Calculated properties

- Zn3SSe2 [No. 36], (1 0 0) surface, thickness t = 17.6 Å: DFT-LDA electron affinity 4.2 eV
- Ga6Se5S, nanosheet: PBE+D3(BJ) (remark: doubtful) electron affinity 3.8 eV
- SrCaH4 [Pmn21], (100) surface, 3.7 Å film: PBE0@PBE electron affinity 0.9 eV
- 3R-MoSSe [No. 160], nanosheet, 1L: HSE06 hybrid DFT (remark: doubtful) electron affinity 3.4 eV
- Au2O3 [No. 43], (0 1 0) surface, thickness t = 12.8 Å: DFT-LDA electron affinity 6.6 eV
- In2AlSb3 [No. 119], (1 0 0) surface, thickness t = 9.1 Å: WC electron affinity 3.8 eV
- tetragonal HfO2, (1 0 0) surface, thickness t = 8.9 Å: HSE06@PBE electron affinity 1.4 eV; vs experimental value: HfO2 (phase not stated): electron affinity 2.5 eV
- SnBiSbTe4 [No. 12], nanosheet, 1L: DFT-LDA electron affinity 4.6 eV